- monoclinic lead cadmium selenide PbCd₂Se₃ (space group C2/c), neutral Se vacancy (site 2 of 2), 36 atoms per supercell, pure elements as reference: DFT-PBEsol (remark: doubtful) E_f 2.02 eV
- tetragonal ordered Cd₀.₅Hg₀.₂₅Zn₀.₂₅S (space group I4̄), neutral S self-interstitial, 32 atoms per supercell, pure elements as reference: DFT-PBEsol E_f 1.51 eV
- monoclinic lanthanum yttrium oxide La₄Y₂O₉ (space group Cm), neutral La vacancy (site 1 of 4), 30 atoms per supercell, pure elements as reference: r2SCAN+D3(BJ)-ATM E_f 13.52 eV
- trigonal lithium barium tantalum oxide LiBa₃Ta₂O₉ (space group P3̄m1), neutral Ba vacancy (site 1 of 2), 30 atoms per supercell, pure elements as reference: rMS-RPBEl (remark: doubtful: it includes the strain energy of another functional's geometry) E_f 9.15 eV
- Ca6NiAs2 (space group P-62m), neutral As vacancy, 27-atom cell, from the pure elements: optB88-vdW (remark: doubtful: it includes the strain energy of another functional's geometry) E_f 3.50 eV
- SrFeCr2O8 (space group P-3m1), neutral O vacancy (1-fold site), 36-atom cell, from the pure elements: r2SCAN+rVV10 (remark: doubtful: it includes the strain energy of another functional's geometry) E_f 3.50 eV
- trigonal Hf₂TaS₂Se₄ (space group P3m1), neutral Se vacancy (site 4 of 4), 36 atoms per supercell, pure elements as reference: r2SCAN+D3(BJ) E_f 2.28 eV
- tetragonal strontium magnesium palladium silicide SrMgPdSi₂ (space group I4̄m2), neutral antisite Pd on the Mg sublattice, 25 atoms per supercell, pure elements as reference: DFT-r2SCAN E_f -0.72 eV